DFT results

Calculations on polar orthorhombic (Pca21) HfO2 (0% biaxially strained (001) film, homogeneous polarization reversal, O ions traversing the metal planes, Pbcm path) with r2SCAN+rVV10 yield a mean travel of the anions relative to the cations of 0.688 Å and an effective charge of an anion over its travel of -2.04 e.
Calculations on Si–O bond cleavage in SiF3-OB(OH)2 (a borosilicate glass cluster model) by H3PO4 in aqueous solution (microsolvated by 3 extra waters, 1 mol/L etchant, associative route) with ωB97M-V/SMD//B3LYP-D4 (remark: this method missed its lab check) yield a Gibbs energy of the product complex relative to the separated reactants (25 °C) of 16.5 kJ/mol.
Calculations on a B-for-Si substitution neighboring interstitial H in quartz (SiO2) in P3_221, #154 (defect charge +1, electron spin 1/2, point symmetry ~C1) with r2SCAN on HSE06 geometries (remark: HSE06, which gave the structure, may spread the hole too far) yield a net spin on all the B atoms of -0.02 electrons, a net spin on all the H atoms of 0.00 electrons, a net spin on all the O atoms of 1.03 electrons and a net spin on all the Si atoms of -0.01 electrons.
With DFT-r2SCAN, we obtain for the 10 non-hydroxyl O atoms (those within 4 Å of the defect) at interstitial H (charge -1; as a hydroxyl; nearest metals In at 2.6 Å, In at 2.7 Å, In at 2.9 Å, In at 2.9 Å and Ga at 3.2 Å) in amorphous In-Ga-Zn oxide (In:Ga:Zn = 3:2:1) (remark: not checked against measurements; a learned potential made the glass; it may ionize in a larger cell; metals trap two of the electrons, and in HSE06 such forms are almost never as stable as charge +1; without the cell's charged background, about 0.2 eV higher per unit of positive charge) a mean initial-state O 1s binding-energy shift (relative to the same atoms without the defect) of -0.07 eV.
Calculations on a Hf atom (bonded to 6 O at 2.02 to 2.22 Å; 2.4 Å from the defect's centre; 1.5 Å into the monoclinic HfO2 from the interface) at an O vacancy (charge -1; spin moment 1 μB; 0.2 Å into the monoclinic HfO2 from the interface) in a stack of (001)-oriented monoclinic HfO2 on amorphous SiO2 with HSE06 ΔSCF (remark: atoms' shifts narrowly missed their lab check; one small model of the interface; the mean of any spin-split line; the frozen core made Hf's shifts 21% too large in test molecules) yield a core-level Hf 4f binding-energy shift (relative to the same atom without the defect) of -1.54 eV.
Calculations on orthorhombic Al6 Re1 in Cmcm, #63 with r2SCAN + spin-orbit coupling + Boltzmann transport (remark: the same calculation in r2SCAN missed its lab check) yield a phonon-limited resistivity at 295 K (along a) of 79.5 μΩ cm, a phonon-limited resistivity at 295 K (along b) of 42.4 μΩ cm, a phonon-limited resistivity at 295 K (along c) of 45.5 μΩ cm and a phonon-limited resistivity at 295 K (averaged over directions) of 51.6 μΩ cm.
Calculations on the bond scission step MoN(PF3)* → Mo(PF3)* + N* on the Mo/N-terminated (001) facet of β-Mo2N with optB88-vdW//rev-vdW-DF2 (remark: the same calculation in rev-vdW-DF2 missed its lab check) yield an activation barrier from the adsorbed reactant of 0.79 eV.
With r2SCAN+rVV10, we obtain for lanthanum-doped ZrO2 in the polar Pca2_1 phase, La on 6.25% of cation sites with compensating V_O on 1.56% of O sites ((111) epitaxial film, +2% biaxial strain, alloy modeled by one Zr30La2O63 SQS) (remark: not checked against measurements) a lattice constant a of 5.343 Å, a lattice constant b of 5.129 Å and a lattice constant c of 5.160 Å.
Calculations on the gas-phase ion-pair formation e⁻ + BiPh3 → BiPh2⁺ + Ph⁻ + e⁻ with ωB97M-V//ωB97X-D3(BJ) (remark: not checked against measurements) yield a thermochemical threshold energy at 0 K of 8.31 eV.
With r2SCAN-D4/SMD//B3LYP-D4, we obtain for the Si-O hydrolysis step in acidic wet etching of SiO2 (modeled by the Si(OH)3-OSi(OH)F2 cluster) with aqueous H3O⁺ (microsolvated by 3 extra waters, 1 mol/L etchant, associative route) (remark: this method missed its lab check; probably too high, as the hydronium must stay beside the bond) a Gibbs energy of the reactant complex relative to the separated reactants (25 °C) of 17.4 kJ/mol, a Gibbs energy of the first intermediate relative to the separated reactants (adduct, 25 °C) of 62.3 kJ/mol, a Gibbs energy of the second intermediate relative to the separated reactants (adduct, 25 °C) of 82.1 kJ/mol and a Gibbs energy of the product complex relative to the separated reactants (25 °C) of 36.0 kJ/mol.
Calculations on initially clean NiAl(110) after adsorption of 17.3 H atoms per nm² (A = 0.92 nm² per surface cell) with r2SCAN+rVV10 yield a number of broken back bonds in the cell of 0.0.
With r2SCAN on r2SCAN+rVV10 geometries, we obtain for a Co atom (bonded to 6 C, and to Si of the surface) of intact adsorbed CoCp(CO)2 on p(2×2) asymmetric-dimer reconstruction of clean Si(100) (adsorption density 0.85 nm⁻²) (remark: partly dissociated, with a bond stretched by over 18%; less sure, as electrons probably drifted into a level that the hole pulls down) a Bader charge of Co (with the core hole, counting its charge) of 0.29 e and an adsorbate's gain of Bader electrons with the core hole (which overstates the charge transfer) of 0.40.
Calculations on a Ge dangling bond (backed by three Ge) near the interface of GeO2 on Ge(001) (1.5 Å into the Ge from interface 2, total charge 0, reaction: Ge-H → bare Ge + H in a nearby bond) with DFT-HSE06 (remark: one path at one site in one model; may include a change elsewhere in the stack; more than one step, with one saddle converged; not checked against measurements) yield a forward barrier of 1.77 eV.
Calculations on an antiparallel bilayer of SnSe2 sliding from AbC AcB to AbC BaC stacking (at -2% biaxial strain, sites lettered from the bottom, anions in capitals) with rev-vdW-DF2 (remark: not checked against measurements; sensitive to the choice of valence shells) yield an energy of a shear domain wall (Frenkel-Kontorova model) of 0.779 eV/nm, an energy of a tensile domain wall (Frenkel-Kontorova model) of 1.293 eV/nm and a width of a tensile domain wall (Frenkel-Kontorova model) of 5.51 nm.
Calculations on a Zn atom (bonded to 5 O at 1.86 to 2.31 Å) in amorphous multicomponent oxide with In, Ga and Zn cations in a mole ratio of 1:2:1 (quenched structure 1, no defects) with LAK on r2SCAN geometries (remark: such values missed their lab check; a learned potential made the glass) yield a quadrupole coupling C_Q of ⁶⁷Zn of -27.5 MHz.
Calculations on the reaction SiCl2(g) + CH3* → CH2(SiHCl2)* (insertion in a surface bond) at a surface C atom at a step's edge on H-precovered 4H-SiC(0001) surface with bilayer steps, bare only where the reaction needs open sites (neighbouring C site occupied by H, cell area 2.62 nm²) with r2SCAN+rVV10 (remark: not checked against measurements) yield an adsorption energy before reaction (negative if bound) of -0.51 eV and a reaction energy (from the separated reactants to the product) of -1.62 eV.
Calculations on the gas-phase reaction WO2Cl2 + NH3 → WO2Cl(NH2) + HCl with CCSD(T)//PBE0-D3(BJ) (remark: not checked against measurements; the barrier from the reactants' complex may be much higher) yield an activation enthalpy at 298 K (one step, from separated reactants) of 63.5 kJ/mol.
Calculations on a-SiO2 with one OH per six Si and one extra Ru atom (charge state q = +2, lowest-energy site per supercell, averaged over supercells) with DFT-r2SCAN (remark: this method missed its lab check; the glass is a bond-switching model) yield a distance from Ru to its nearest atom of 2.18 Å.
With LAK on r2SCAN geometries, we obtain for an In atom (with a share of the trapped electrons; neighbours O at 2.07, 2.09 and 2.27 Å; nearest metal Zn at 2.45 Å; 4.27 Å from the defect) at interstitial H (charge -1; as a hydroxyl; nearest metals Ga at 2.5 Å, Zn at 2.6 Å, Zn at 2.6 Å, In at 2.6 Å and Zn at 2.7 Å) in amorphous multicomponent oxide with In, Ga and Zn cations in a mole ratio of 1:1:4 (remark: such values missed their lab check, which had only other elements; a learned potential made the glass; it may ionize in a larger cell; metals trap two of the electrons, and in HSE06 such forms are almost never as stable as charge +1) a quadrupole coupling C_Q of ¹¹⁵In of -485 MHz and a field-gradient asymmetry η of 0.64.
Calculations on gaseous H2S2⁺ (doublet, cation of: disulfane) with ωB97X-D3(BJ) yield a zero-point energy of 0.522 eV.
With DFT-r2SCAN, we obtain for the Si vacancy on Rh/Si-terminated B20 RhSi(100) (ideal cut, lowest-energy termination) (remark: not checked against measurements) a Vineyard attempt frequency (along the slower of two perpendicular surface axes) of 54 THz and a magnitude of the saddle's imaginary frequency (along the slower of two perpendicular surface axes) of 2.4 THz.
With RPBE on rescaled r2SCAN geometries, we obtain for interstitial N in tetragonal Al1 Ti1 in P4/mmm, #123 (NH3 and H2 partial pressures of 1 bar each, compound formation neglected) (remark: not checked against measurements; run without spin, though r2SCAN would give the crystal moments; beyond the dilute limit, so only a formal value) a log10 of the solubility in N atoms per host atom (100 °C) of 16.8, a log10 of the solubility in N atoms per host atom (400 °C) of 9.7 and a log10 of the solubility in N atoms per host atom (800 °C) of 6.6.
With LAK on r2SCAN geometries, we obtain for a Ga atom (with a share of the trapped electrons; neighbours O at 1.90, 1.92 and 1.96 Å; nearest metal In at 2.70 Å; 2.69 Å from the defect) at interstitial H (charge -1; as a hydroxyl; nearest metals Zn at 2.4 Å, Zn at 2.4 Å, Ga at 2.7 Å, In at 3.0 Å and Zn at 3.4 Å) in low-density amorphous InGaZnO4 (5.24 g/cm³) (remark: such values missed their lab check; a learned potential made the glass; metals trap two of the electrons, and in HSE06 such forms are almost never as stable as charge +1; includes a lasting rearrangement of the glass) a quadrupole coupling C_Q of ⁷¹Ga of 18.3 MHz and a field-gradient asymmetry η of 0.82.
Calculations on the aqueous cleavage of the Al-N bond of Al(OH)2(H2O)-NHAl(OH)2(H2O) (a cluster model of AlN) by acid hydrolysis with H3O⁺ (3 further explicit waters, etchant at 1 mol/L, hydrolysis) with DLPNO-CCSD(T)/CBS//B3LYP-D4 plus ωB97M-V/SMD solvation (remark: this method missed its lab check; the metal has fewer neighbors than in many solids, so may react far more easily than its film; the metal may hold too few waters; ωB97M-V's barriers on metals are below measured ones; forms with a further bridge, which can be much lower, were left out) yield a Gibbs energy barrier at 25 °C (largest rise from the reactants or any minimum reached first) of 64.3 kJ/mol and a log10 of the Eyring rate per bond in s⁻¹ (25 °C, 1 mol/L of etchant) of 1.5.
Calculations on the first intermediate in the aqueous cleavage of the Si-O bond of SiF3-OSiF3 (a cluster model of SiO2) by acid hydrolysis with H3O⁺ (3 further explicit waters, etchant at 1 mol/L, associative path; at this point: adduct) with ωB97M-V/SMD//B3LYP-D4 yield a Si-O Wiberg bond order (bond to the leaving group) of 0.64, an intrinsic atomic orbital charge on the central Si of 2.07 e and an intrinsic atomic orbital charge on the leaving O of -1.02 e.
Calculations on the reaction Al(CH3CH(CH2)CH3)3Cl* + ScCp2* → Sc(CH3CH(CH2)CH3)Cp2* + Al(CH3CH(CH2)CH3)2Cl* on Al/Sc-terminated Al3Sc(111) with harmonic transition-state theory on RPBE//rev-vdW-DF2 yield a log10 of the forward rate constant in s⁻¹ (200 °C, per site at unit coverages) of -7.7, a log10 of the forward rate constant in s⁻¹ (300 °C, per site at unit coverages) of -4.3 and a log10 of the forward rate constant in s⁻¹ (400 °C, per site at unit coverages) of -2.0.
With harmonic transition-state theory on rev-vdW-DF2, we obtain for the reaction Al(N(CH3)2)2(EtCp)* → Al(N(CH3)2)2* + (EtCp)* on Al-terminated RuAl(100) (remark: this method missed its lab check on barriers) a log10 of the forward rate constant in s⁻¹ (200 °C) of 8.4, a log10 of the forward rate constant in s⁻¹ (300 °C) of 9.4, a log10 of the forward rate constant in s⁻¹ (400 °C) of 10.1, a log10 of the backward rate constant in s⁻¹ (300 °C, per site at unit coverages) of 9.6 and a log10 of the reaction probability per collision from the gas (300 °C) of 0.0.
Calculations on the reaction InCl3(N2H4)* + N2H4(g) → InCl3(N2H4)2* at a top In atom (originally bonded to 5 O) on (111)-oriented bixbyite In2O3 with a clean surface (A = 1.78 nm² per surface cell) with RPBE//r2SCAN+rVV10 (remark: not checked against measurements; a state may be metastable) yield a reaction energy of the ligand's uptake of -0.73 eV.
Calculations on a free-standing (0001) film of 4 cation layers cut from hexagonal (P-3m1) La2O3 (indexed on a 3.9 × 3.9 × 6.1 Å cell, 2×2 cell, with 5 H2O taken up on each face per 53 Å² cell) with r2SCAN+rVV10 (remark: not checked against measurements; the film left that phase as it relaxed, and what it became depends on the search; the phase may yet survive in DFT) yield a mean bond length of OH bound to 3 cations (inside the film) of 2.58 Å, a mean Bader charge of OH bound to 3 cations (inside the film) of -0.79 e, a mean bond length of OH bound to 4 cations (inside the film) of 2.69 Å and a mean Bader charge of OH bound to 4 cations (inside the film) of -0.79 e.
Calculations on the reaction MoCl5* → MoCl4* + Cl* on Mo(110) precovered with 3.6 C2H5 per nm² (1.12 nm² cell) with RPBE//rev-vdW-DF2 (remark: the layer rearranges into a higher form than its reference, and a lower one may exist; it may split as it lands; only an estimate, as no saddle converged; further bonds break past the saddle) yield an activation barrier from the adsorbed reactant of 0.30 eV.
With RPBE on r2SCAN geometries, we obtain for a Ge-for-Si substitution in orthorhombic Si2 Ti1 in Fddd, #70 (element-rich limits at μ_i = μ_i(pure element) or where a vacancy formation energy reaches zero, other compounds neglected) (remark: not checked against measurements) a solution energy (Ti-rich, Ge from bulk Ge) of -0.44 eV and a solution energy (Si-rich, Ge from bulk Ge) of 0.33 eV.
Calculations on the aqueous cleavage of the Ge-O bond of Ge(OH)3-OSiH3 (a cluster model of SiGe's oxide) by HBr (3 further explicit waters, etchant at 1 mol/L, its parts already together, associative path) with LC-ωPBE-D3(BJ)/SMD//B3LYP-D4 (remark: this method missed its lab check) yield a Gibbs energy of the reactant complex relative to the separated reactants (25 °C) of 18.1 kJ/mol, a Gibbs energy of the intermediate relative to the separated reactants (adduct, 25 °C) of 46.8 kJ/mol, a Gibbs energy of the second transition state relative to the separated reactants (Ge-O breaks, 25 °C) of 50.9 kJ/mol and a Gibbs energy of the product complex relative to the separated reactants (25 °C) of 26.8 kJ/mol.